{"formula": "Mg2HgZnS4", "sg": "I-42m", "case": "(001) surface", "xc": "r2SCAN", "surface energy [J/m2]": 0.66}
{"formula": "tetragonal AlNaS2(101) surface", "sg": "#122", "xc": "r2SCAN+rVV10", "surface energy [J/m2]": 0.67}